r²SCAN gives a (0 0 1)-oriented surface of Ba3HfTi2N6 (P4/nmm) (remark: on (001), C next to Ba, H to Ba and N) a dissociation barrier of adsorbed CH4 (r2SCAN) of 0.67 eV, a r2SCAN activation energy for CH4 dissociation from the gas phase of 0.55 eV and a transition-state energy ETS for dissociative adsorption of CH4 (r²SCAN) of 0.55 eV. r²SCAN gives a (2 0 1)-oriented surface of MgTi3N4 (Cmmm) (remark: on (201), C next to Ti, H to N and Ti) a dissociation barrier of adsorbed CH4 (r2SCAN) of 1.33 eV, a r2SCAN activation energy for CH4 dissociation from the gas phase of 1.23 eV and a transition-state energy ETS for dissociative adsorption of CH4 (r²SCAN) of 1.23 eV. r²SCAN predicts that the (101) surface of Cu3AsSe2S2 (C2) (remark: on (101), C next to Cu, H to Cu and Se) has a dissociation barrier of adsorbed CH4 (r2SCAN) of 1.84 eV, a r2SCAN activation energy for CH4 dissociation from the gas phase of 1.76 eV and a transition-state energy ETS for dissociative adsorption of CH4 (r²SCAN) of 1.76 eV.